DFT results

Crystal & Space group & Case & Method & Strain normal to the (0001) plane [%] \\
\hline
CdI2-type tin diselenide & - & -3% biaxial strain in the (0001) plane & PBE+D3(BJ) & 2.967 \\
hexagonal Cu$_6$GaBi & P$\bar{6}$m2 & +1% biaxial strain in the (0001) plane & PBE & -1.037 \\
rhombohedral ordered Sc$_{0.6}$Al$_{0.4}$N & R$\bar{3}$m & +1.2% biaxial strain in the (0001) plane & PBEsol & -0.471 \\
trigonal ordered Mg$_{0.5}$Zn$_{0.5}$O & P3m1 & -2% biaxial strain in the (0001) plane & PBE & 1.931 \\
rhombohedral ordered Mg$_{0.5}$Zn$_{0.5}$GeO$_3$ & R3 & +2% biaxial strain in the (0001) plane & PBEsol & -1.259 \\
HfZrNbN3 & P-3m1 & +3% biaxial strain in the (0001) plane & PBEsol & -2.501 \\
hexagonal ZrSiC$_2$ & P6$_3$mc & +3% biaxial strain in the (0001) plane & PBEsol & -1.654 \\
hexagonal molybdenum phosphide & - & -0.75% biaxial strain in the (0001) plane & PBE & 0.459 \\
Ga4Te2SeS & P3m1 & +2.4% biaxial strain in the (0001) plane & PBE+D3(BJ) & -2.034 \\
rhombohedral ordered Si$_{0.5}$Ge$_{0.5}$ & R3m & +1% biaxial strain in the (0001) plane & PBEsol & -0.407 \\
4H-silicon carbide & P6$_3$mc & -3.6% biaxial strain in the (0001) plane & PBEsol & 0.805 \\
TaNb3S4Se4 & P3m1 & +2.4% biaxial strain in the (0001) plane & PBE+D3(BJ) & -1.279 \\